Calculated properties

Compound; Space group; Method; Remark; Result
C₁₄H₁₂Ag₂N₈S₂; Aea2, #41; hybrid DFT (HSE06); -; "calculated Eg (direct) 2.55 eV; calculated band gap with SOC 2.54 eV"
F₁₂Mg₃NpRb₂; R-3m, #166; hybrid DFT (HSE06); -; calculated Eg (direct) 3.97 eV
C₈H₇N₃O; P2₁/c, #14; hybrid DFT (HSE06); -; "calculated Eg (direct) 4.30 eV; calculated band gap with SOC 4.24 eV"
Cl₈CuMn₂Tl; P-3, #147; hybrid DFT (HSE06); -; "calculated Eg (direct) 0.90 eV; calculated band gap with SOC 0.77 eV"
AgCl₆Hg₂Tl; C2/c, #15; r2SCAN+rVV10; -; "calculated Eg (direct) 2.45 eV; calculated band gap with SOC 2.39 eV"
BrCl₅In₆; C2/m, #12; r2SCAN+rVV10; -; calculated Eg (direct) 1.18 eV
C₉H₁₆O₄; C2/c, #15; hybrid DFT (HSE06); -; "calculated Eg (direct) 7.00 eV; calculated band gap with SOC 6.97 eV"
NaLiCuH3; P21/m; DFT (r2SCAN); -; calculated Eg (direct) 2.68 eV
Cl₈Rb₆Zn; R-3, #148; hybrid DFT (HSE06); -; "calculated Eg (direct) 5.78 eV; calculated band gap with SOC 5.71 eV"
PrYCl3; C2/m; hybrid DFT (HSE06); 4f levels left out; calculated Eg (direct) 1.17 eV
RbAmS2; P63/mmc; hybrid DFT (HSE06); -; calculated Eg (direct) 2.03 eV
Ag₂As₃Mg₃O₁₂; C2/c, #15; hybrid DFT (HSE06); -; calculated Eg (direct) 2.14 eV
Ba3Co3(TeO6)(PO4)2; P321; r2SCAN+U; -; "calculated Eg (direct) 3.40 eV; calculated band gap with SOC 3.35 eV"
Cl₃FK₂Mg; Immm, #71; hybrid DFT (HSE06); -; "calculated Eg (direct) 6.65 eV; calculated band gap with SOC 6.65 eV"
Br₈Fe₂KNi; P1, #1; hybrid DFT (HSE06); -; calculated Eg (direct) 1.48 eV
NaTlPaCl6; P-31c; hybrid DFT (HSE06); -; calculated Eg (direct) 3.42 eV
Rb3Ca2UTe6; C2/m; hybrid DFT (HSE06); -; calculated Eg (direct) 1.62 eV
O₄TeZn; P2/c, #13; hybrid DFT (HSE06); -; "calculated Eg (direct) 3.04 eV; calculated band gap with SOC 2.72 eV; calculated spin-orbit-corrected direct band-gap energy 3.04 eV"
CdCrO4; Cmcm; hybrid DFT (HSE06); -; "calculated Eg (direct) 3.54 eV; calculated band gap with SOC 3.54 eV"
LiCu2SbS4; I-42m; hybrid DFT (HSE06); -; "calculated Eg (direct) 1.25 eV; calculated band gap with SOC 1.24 eV; calculated spin-orbit-corrected direct band-gap energy 1.24 eV"
Ti2SeS3; R-3m; hybrid DFT (HSE06); -; "calculated Eg (direct) 0.18 eV; calculated band gap with SOC 0.08 eV; calculated spin-orbit-corrected direct band-gap energy 0.08 eV"
Cl₈CrCsGe₂; P-3, #147; hybrid DFT (HSE06); -; calculated Eg (direct) 3.26 eV
Ba₂Li₂O₆Pt; R-3m, #166; hybrid DFT (HSE06); -; calculated Eg (direct) 0.91 eV
In₂MoO₈Sb; Cmmm, #65; hybrid DFT (HSE06); -; calculated Eg (direct) 2.85 eV
Ac4O4Se3; Amm2; hybrid DFT (HSE06); -; "calculated Eg (direct) 2.33 eV; calculated band gap with SOC 2.26 eV; calculated spin-orbit-corrected direct band-gap energy 2.30 eV"
CrLi₄NbO₆; C2, #5; hybrid DFT (HSE06); -; calculated Eg (direct) 4.29 eV
AgIn₃S₈Sn₂; R3m, #160; hybrid DFT (HSE06); -; "calculated Eg (direct) 1.30 eV; calculated band gap with SOC 0.18 eV; calculated spin-orbit-corrected direct band-gap energy 1.25 eV"
AsCl₃Eu₂Yb; P4/mmm, #123; hybrid DFT (HSE06); -; calculated Eg (direct) 0.67 eV
K₂MnS₆Zr₂; C2/m, #12; hybrid DFT (HSE06); -; calculated Eg (direct) 2.14 eV
BiInMg; F-43m, #216; hybrid DFT (HSE06); -; "calculated Eg (direct) 0.07 eV; calculated band gap with SOC 0.00 eV"
AgAsF₆; R-3, #148; hybrid DFT (HSE06); -; "calculated Eg (direct) 4.49 eV; calculated band gap with SOC 4.39 eV"
MgS₁₄Sn₂Y₆; P3, #143; hybrid DFT (HSE06); -; "calculated Eg (direct) 2.85 eV; calculated band gap with SOC 2.83 eV; calculated spin-orbit-corrected direct band-gap energy 2.83 eV"